Simulation summary

InGaZnO₄ in the amorphous state, O atom (neighbours In at 2.06 Å (which has 4 O), Zn at 2.16 Å (5 O), In at 2.21 Å (6 O), In at 2.24 Å (6 O)), pristine structure from quench run 8, 1 eV line broadening, absolute energy scale set by the measured peak of ZnO; r2SCAN with half a core hole (remark: such values missed their lab check; a learned potential made the glass); oxygen K-edge XAS onset (0.25 Mb cross-section threshold): 531.23 eV; center of gravity of the O K-edge absorption from 528 to 548 eV: 538.41 eV; O K-edge NEXAFS peak position (1st of 2): 533.1 eV; O K-edge NEXAFS peak energy (2nd peak out of 2): 537.7 eV